PET-OMAD-S (machine-learned potential) run on BaHf2W2S6 (No. 123) finished: volume = 19.6 Å³/atom
PBEsol run on NbVMoO8 (No. 8), uniaxial strain ∥ [001]: +2% finished: volume = 13.5 Å³/atom